DFT results

With r2SCAN meta-GGA, we obtain for Al6Ta10B (P-31m, trigonal) an ε_1 at 633 nm of 2.0 and an imaginary part of the dielectric function at 633 nm of 27.
Calculations on C11H11N3O2S (P-1, triclinic) with r²SCAN+rVV10 yield an electric field gradient V_zz at S of 5.93 ×10²¹ V/m², an electric field gradient asymmetry η at the sulfur nucleus of 0.02, a magnitude of C_Q(S) of 9.95 MHz and a highest pure quadrupole resonance frequency of sulfur of 4.98 MHz.
Calculations on RhMgSi3 (Imm2, orthorhombic) with r2SCAN meta-GGA yield an ε_2^inter(0.5 eV) of 58, an ε_2^inter(0.75 eV) of 44, an ε_2^inter(1 eV) of 34, an ε_2^inter(1.25 eV) of 30, an ε_2^inter(1.5 eV) of 22 and an ε_2^inter(2 eV) of 26.
Calculations on Zn3PtPd2Mg3 (P-62m, hexagonal) with r2SCAN meta-GGA yield a partial DOS of Pd 4d states at E_F per eV and Pd atom of 0.18, a partial DOS of Pt 5d states at E_F per eV and Pt atom of 0.12 and a partial DOS of Zn 3d states at E_F per eV and Zn atom of 0.006.